Computed values

Task: estimate the HSE06-D3(BJ)//r²SCAN+rVV10 result for the reaction Ru(tmm)(CO)3 → Ru(tmm)(CO)2* + CO (Ru(tmm)(CO)3 = tricarbonyl(trimethylenemethane)ruthenium) on Si0.5Ge0.5(100) whose mixed Si-Ge dimers bear OH on Si and H on Ge, on alternating sides of the row (A = 1.22 nm² per cell) (remark: not checked against measurements; one random arrangement of the alloy).
Answer: reaction energy from the separated reactants to the adsorbed products 0.52 eV, reaction energy to the fully separated products, referenced to the separated reactants 0.83 eV and ΔE_des (gaseous product) 0.31 eV

Task: estimate the r²SCAN+rVV10 result for the reaction C8H17S* + H2 → OctSH + H* at a full inhibitor layer of 1-octanethiol (bound by OctSH → C8H17S* + ½ H2; 6.1 per nm²) on clean Cu(111) surface (A = 1.48 nm² per cell) (remark: this method missed its lab check on layers' densities and losses).
Answer: reaction energy from the separated reactants to the adsorbed products 0.74 eV, reaction energy to the fully separated products, referenced to the separated reactants 2.40 eV, net reaction energy with reactants and products at infinite separation and the surface annealed 2.12 eV and ΔE_des (gaseous product) 1.66 eV